Calculated properties

1. Ta$_3$SBr$_7$ (space group Cm, monoclinic), +3% [010] uniaxial strain, lateral dimensions fixed: HSE06+D3(BJ) theoretical minimum direct energy gap 1.596 eV, median energy of optical transitions 6.430 eV
2. NO2 (space group P-1), at 4.5 GPa: r²SCAN theoretical minimum direct energy gap 2.626 eV